First-principles data

According to r2SCAN+rVV10, BaMnS2 (Cmcm, orthorhombic) (at 300 kelvin) has a force from third-order IFCs as % of that from second-order IFCs at classical thermal displacements of 20, a percent of heat-carrying phonon scattering due to four-phonon processes of 22 and a Wigner coherence term as a percentage of total κL of 8.
At the r²SCAN level, pyrochlore-type indium disilicate (at 600 kelvin) shows a force from third-order IFCs as % of that from second-order IFCs at classical thermal displacements of 14, a percent of heat-carrying phonon scattering due to four-phonon processes of 23 and a Wigner coherence term as a percentage of total κL of 51.
According to r²SCAN, CaCd2P2 (P-3m1, trigonal) (at 300 kelvin) has a force from third-order IFCs as % of that from second-order IFCs at classical thermal displacements of 22, a percent of heat-carrying phonon scattering due to four-phonon processes of 10 and a Wigner coherence term as a percentage of total κL of 2.
According to r2SCAN+U, MgFeTi4O10 (Amm2, orthorhombic) (at 600 kelvin) has a force from third-order IFCs as % of that from second-order IFCs at classical thermal displacements of 20, a percent of heat-carrying phonon scattering due to four-phonon processes of 13 and a Wigner coherence term as a percentage of total κL of 26.